Calculated properties

transition-state theory on r²SCAN+rVV10 predicts that the reaction Ru(tmm)(CO)3 → C7H5O3Ru* + H* (by C-H scission; Ru(tmm)(CO)3 = tricarbonyl(trimethylenemethane)ruthenium) at a full inhibitor layer of butanoic acid (bound by nPrCOOH → C4H7O2* + ½ H2; 6.3 per nm²) on Ru(0001) (clean surface) (1.57 nm² supercell, gas pressure 10 Pa) (remark: not checked against measurements; from a constrained structure, not a true saddle; the inhibitors move aside, over an unknown barrier; with estimated vibrations) has a log10 of the prefactor of the reaction from the adsorbed state in s⁻¹ (250 °C) of 12.5 and a log10 of the rate constant of the reaction from the adsorbed state in s⁻¹ (250 °C) of -55.9.

transition-state theory on rev-vdW-DF2//r²SCAN+rVV10 predicts that H2 adsorbed on amorphous Al2O3 with 7.2 OH per nm², carrying the product of O-H* + Ru(acac)2(CO)2 → O-Ru(acac)(CO)2* + Hacac (2.22 nm² of surface per supercell) (remark: not checked against measurements; one patch of a glass that a learned potential made; the slab has a lower form) has a Arrhenius activation energy of molecular desorption (250 °C) of 0.53 eV, a log10 of the rate constant of molecular desorption in s⁻¹ (150 °C) of 9.1, a log10 of the rate constant of molecular desorption in s⁻¹ (250 °C) of 10.3, a log10 of the rate constant of molecular desorption in s⁻¹ (350 °C) of 11.1 and a log10 of the rate constant of molecular desorption in s⁻¹ (450 °C) of 11.7.